amorphous Al2O3, reaction Al-O + CH3OH → Al-OCH3 + H-O of one molecule with one Al-O bond, mean over 2 typical bonds
functional: r2SCAN on r2SCAN+rVV10 geometries
remark: barely checked against measurements; a learned potential made the glass; probably about 0.2 eV too low, to judge by coupled cluster on molecules; the search is unsure in glasses with a metal; many such bonds gave no path; the molecule may have easier ways to react; at some sites the attacked bond doesn't fully break; a higher saddle may lie on the way; at some sites it includes a lasting rearrangement of the glass
relative TS energy ΔE_TS (w.r.t. the gas-phase reactant and guest-free glass): 5.17 eV